DFT results

formula	space group	case	method	IP [eV]
BaZnOS	Pca21	(110) surface, 10.2 Å film	r2SCAN meta-GGA	4.30
HfTi2SiO8	Imm2	(010) surface, 9.7 Å film	HSE06 hybrid DFT	7.89
CsMnInCl6(11-20) surface	P312, no. 149	slab thickness = 6.5 Å	HSE06 hybrid DFT	7.69
GaAl2P2Sb	I-4m2	(100) surface, 4.0 Å film	r2SCAN meta-GGA	5.03
CoPbO6At	P312	(11-20) surface, 5.2 Å film	HSE06 hybrid DFT	6.49
RbLi2F3(100) surface	I4/mmm, no. 139	slab thickness = 5.8 Å	r²SCAN+D3(BJ)-ATM	7.10
anticotunnite lithium oxide(001) surface	-	slab thickness = 11.7 Å	DFT (PBEsol)	3.83
Ba2CaSeO6(110) surface	Fm-3m, no. 225	slab thickness = 8.7 Å	DFT (PBEsol)	5.13
magnesium sulfate(110) surface	I41/amd, no. 141	slab thickness = 11.6 Å	HISS	10.05
CsRbAuP(010) surface	Ama2, no. 40	slab thickness = 19.0 Å	DFT-LDA	0.92
CdSbP(100) surface	C2, no. 5	slab thickness = 8.8 Å	r2SCAN meta-GGA	4.90
Mg2STe	R3m	(11-20) surface, 10.6 Å film	WC	5.59